Simulation summary

monoclinic hafnium(IV) oxide in P2₁/c, no. 14, substitutional cadmium on the hafnium site, charge -1, spin 1/2, about C1 symmetry, nucleus: O with 3 Hf at 2.13 to 2.20 Å and 1 Cd at 2.35 Å, 2.67 Å from the atom with the most spin by HSE06 (remark: this charge is never the stable one) -> principal component of A(¹⁷O) with the smallest absolute value 0.66 MHz, principal component of A(¹⁷O) with the second-largest magnitude 1.14 MHz, ¹⁷O HFC principal value Aii (greatest in magnitude) -15.4 MHz, core-polarisation term of the isotropic ¹⁷O HFCC 4.48 MHz
α-quartz germanium(IV) oxide in P3₁21, no. 152, substitutional sulfur on the oxygen site, charge +1, spin 1/2, about C1 symmetry, nucleus: O with 2 Ge at 1.74 to 1.75 Å, 2.94 Å from the atom with the most spin by HSE06 (remark: a lower, rearranged state exists) -> principal component of A(¹⁷O) with the smallest absolute value 2.22 MHz, principal component of A(¹⁷O) with the second-largest magnitude 2.36 MHz, ¹⁷O HFC principal value Aii (greatest in magnitude) -9.75 MHz, core-polarisation term of the isotropic ¹⁷O HFCC 3.14 MHz
ordered Hf₀.₅Zr₀.₅O₂ in Pc, no. 7, substitutional aluminum on the zirconium site adjacent to substitutional nitrogen on the oxygen site, polar orthorhombic phase, Hf and Zr in alternate (001) planes, charge +1, spin 1/2, on the O site with 1 Hf and 2 Zr at a mean 2.11 Å, about C1 symmetry, nucleus: O with 2 Hf at 2.03 to 2.13 Å and 1 Zr at 2.11 Å, 2.61 Å from the atom with the most spin by HSE06 -> principal component of A(¹⁷O) with the smallest absolute value -3.39 MHz, principal component of A(¹⁷O) with the second-largest magnitude -3.66 MHz, ¹⁷O HFC principal value Aii (greatest in magnitude) -17.9 MHz, core-polarisation term of the isotropic ¹⁷O HFCC 3.75 MHz
alpha-quartz SiO2 in P3221, Hf on Si's site next to interstitial Na, charge 0, spin 1/2, about C1 symmetry, nucleus: O with 1 Si at 1.60 Å and 1 Hf at 1.95 Å, 1.95 Å from the atom with the most spin by HSE06 (remark: this charge is never the stable one) -> principal component of A(¹⁷O) with the smallest absolute value -6.08 MHz, principal component of A(¹⁷O) with the second-largest magnitude -7.56 MHz, ¹⁷O HFC principal value Aii (greatest in magnitude) -13.2 MHz, core-polarisation term of the isotropic ¹⁷O HFCC 0.77 MHz
alpha-aluminum(III) oxide in R3̄c, no. 167, substitutional carbon on the oxygen site adjacent to substitutional fluorine on the oxygen site, charge 0, spin 1/2, about C1 symmetry, nucleus: O with 4 Al at 1.88 to 1.98 Å, 2.66 Å from the atom with the most spin by HSE06 -> principal component of A(¹⁷O) with the smallest absolute value -28.4 MHz, principal component of A(¹⁷O) with the second-largest magnitude -28.4 MHz, ¹⁷O HFC principal value Aii (greatest in magnitude) -47.7 MHz, core-polarisation term of the isotropic ¹⁷O HFCC 4.63 MHz
m-zirconium(IV) oxide, substitutional niobium on the zirconium site adjacent to interstitial oxygen, charge 0, spin 1/2, about C1 symmetry, nucleus: O with 2 O at 2.03 to 2.31 Å and 3 Zr at 2.12 to 2.36 Å, part of the defect and with the most spin by HSE06 (remark: this charge is never the stable one) -> principal component of A(¹⁷O) with the smallest absolute value 35.5 MHz, principal component of A(¹⁷O) with the second-largest magnitude 36.0 MHz, ¹⁷O HFC principal value Aii (greatest in magnitude) -249 MHz, core-polarisation term of the isotropic ¹⁷O HFCC 83.2 MHz